{"formula": "Si", "case": "Fe interstitial neighboring substitutional In (Fe_i–In_Si), charge +1, spin 2, about Cs symmetry, nucleus: Si with 3 Si at 2.34 to 2.38 Å, 1 Fe at 2.41 Å and 1 In at 2.65 Å, 2.41 Å from the atom with the most spin, mean of 2 alike", "xc": "DD-PBE0 on HSE06 geometries", "remark": "the isotropic part lacks core polarization", "A_iso(²⁹Si) [MHz]": -1.58, "²⁹Si anisotropic HFCC A_aniso (A∥ = A_iso + 2A_aniso) [MHz]": -3.60}